With dielectric-dependent range-separated hybrid r²SCAN, we obtain for a vacancy of Se beside a vacancy of Se across the layer in free-standing monolayer SnSe (puckered) (remark: such values missed their lab check) a trap level E_t − E_v (0/-) of 1.39 eV, a trap depth E_c − E_t (0/-) of 0.80 eV and a position of the 0/-1 defect transition level relative to E_vac of -3.69 eV. With r²SCAN with half a core hole, we obtain for an O atom (neighbours In at 2.06 Å (which has 6 O), In at 2.07 Å (5 O), In at 2.23 Å (6 O)) in amorphous In2O3 (defect-free, quenched sample 4, 1 eV broadening, energy scale calibrated to ZnO's measured peak) (remark: not checked against measurements; a learned potential made the glass) an O K-edge absorption cross section at the 1st of 2 peaks of 1.21 Mb and a peak absorption cross section at the oxygen K edge (2nd peak out of 2) of 0.88 Mb.